DFT results

[HSE06 on r²SCAN geometries] amorphous Ga₂O₃ (a-Ga₂O₃), Ga atom (bonded to 5 O; 3.57 Å from the defect) at interstitial H (charge -1; as H on metal; nearest metals Ga at 1.5 Å, Ga at 2.3 Å, Ga at 3.0 Å, Ga at 3.4 Å and Ga at 3.5 Å) (remark: such values missed their lab check; a learned potential made the glass; usually not the lowest form at this charge; includes a lasting rearrangement of the glass): ⁷¹Ga quadrupole coupling constant (C_Q) = -11.5 MHz
[r²SCAN with semicore states] amorphous InGaZnO4 (cooled at 270 K/ps), Ga atom (bonded to 4 O at 1.83 to 1.91 Å) (the higher in coupling of 2 such), defect-free, quenched sample 7 (remark: such values missed their lab check; a learned potential made the glass): ⁷¹Ga quadrupole coupling constant (C_Q) = 22.0 MHz